Calculated properties

compound  space group  case  functional  remark  result
bare, unpassivated (110) NiAl  -  Nb atom (bonded to 5 Cl, and to Ni of the surface) of intact adsorbed NbCl5, 1.08 nm⁻² coverage  r2SCAN ΔSCF on r2SCAN+rVV10 geometries  not checked against measurements; about the mean of a spin-split line; less sure for a transition metal in a compound  Nb 3d5/2 BE shift from Nb with 5 bonded Cl neighbors in NbCl5 vapor (WF of the adsorbate-free surface added) -5.89 eV; initial-state Nb 3d5/2 binding energy shift (vs. Nb bound to 5 Cl in gaseous NbCl5, work function of the adsorbate-free surface added) -2.31 eV; final-state (FS) term of the Nb 3d5/2 CLS (ref. Nb bound to 5 Cl in NbCl5 gas, adsorbate-free surface WF added) -3.58 eV
aluminium nitride  -  Mg incorporated on the Al sublattice adjacent to Mg incorporated on the Al sublattice (Mg_{Al}–Mg_{Al}), charge 0, spin 1, about Cs symmetry, nucleus: Mg with 4 N at 1.99 to 2.19 Å, part of the defect, 2.19 Å from the atom with the most spin  r2SCAN on HSE06 geometries  -  CQ(²⁵Mg) 19.3 MHz; local spin population from Voronoi analysis 0.021 electrons
beta-gallium sesquioxide  C2/m, No. 12  Pd incorporated on the Ga sublattice (Pd_{Ga}), charge 0, spin 1/2, on the Ga site with 6 O at a mean 2.00 Å, about C1 symmetry, nucleus: O with 2 Ga at 1.81 to 1.89 Å and 1 Pd at 2.17 Å, 2.17 Å from the atom with the most spin  r2SCAN on HSE06 geometries  in a test radical the isotropic part was over 25% off the all-electron value  ¹⁷O Fermi contact term -96.4 MHz; anisotropic ¹⁷O hyperfine coupling constant b (A∥ = a + 2b) -26.5 MHz
O vacancy near the amorphous SiO2/amorphous InGaZnO4 interface (model 2)  -  0.5 Å into the amorphous InGaZnO4 from interface 2, total charge 0, reaction: the O vacancy + H2 → 2 H on its cations  r²SCAN  one path at one site in one model; not checked against measurements  activation energy of the forward reaction 1.16 eV; ETS − EFS 2.16 eV; ΔE_rxn -1.00 eV
IGZO  R3m, No. 160  Ca incorporated on the Zn sublattice (Ca_{Zn}), ordered model, charge q = 0, n_def = 1×10²⁰ cm⁻³  r2SCAN + T-matrix and Boltzmann transport  this method missed its lab check; the real, disordered material conducts heat much less well  mean phonon-defect scattering rate τ⁻¹ at 1.5 THz from the mass perturbation VM alone 0.079 ns⁻¹; mean phonon-defect scattering rate τ⁻¹ at 4 THz from the mass perturbation VM alone 11 ns⁻¹
single Cr adatom on Si(100)-(2×1):H (1 H per Si dimer atom)  -  -  HSE06//r2SCAN+rVV10  the same calculation in r2SCAN+rVV10 missed its lab check on barriers; the adatom is metastable, as it's lower once it enters or rearranges the surface; it lies within the top layers, so is no ordinary adatom; may depend on the cell and k-mesh  hopping diffusion barrier E_hop along the lowest-barrier direction 0.167 eV
the reaction cyclo[CH(SiH2)CHCHCHCH]* → (Cp)* + SiH2* on Si-terminated Mo5Si3(110)  -  -  optB88-vdW//rev-vdW-DF2  not checked against measurements  reaction energy for separately adsorbed reactants and products 0.51 eV
corundum (aluminum(III) oxide)  -  interstitial Pt diffusion, path: the lowest for long-range travel, charge +2  r²SCAN  a change of spin could lower the barrier; a rival form or path lies close; the supercell may bias an open shell's anisotropy; not checked against measurements  ΔP_min, lowest principal value of the transition-state elastic dipole tensor less the orientational average of the ground-state one (P > 0 for expansion) -3.7 eV; ΔP2 (ΔP1 ≤ ΔP2 ≤ ΔP3), principal values of the saddle-point elastic dipole minus the orientation-averaged ground-state dipole, positive = expansive 7.3 eV; max. principal value of the migration dipole tensor, transition state minus orientational average of the ground state (> 0 for expansion) 25.6 eV